{"formula": "the reaction WBr5* + Si* → WBr4* + SiBr* on Si-terminated tetragonal WSi2(112)", "xc": "harmonic transition-state theory on RPBE//rev-vdW-DF2", "remark": "the surface itself rearranges; further bonds break past the saddle", "lg(k_rev/s⁻¹) at 300 °C, site-normalised, unit coverages": 4.4}
{"formula": "the reaction HCl* → Cl* + H* on Ir(111) precovered with 6.8 Cl per nm²", "case": "1.03 nm² cell", "xc": "harmonic transition-state theory on rev-vdW-DF2", "remark": "this method missed its lab check on clean surfaces' barriers", "lg(k_rev/s⁻¹) at 300 °C, site-normalised, unit coverages": 5.8}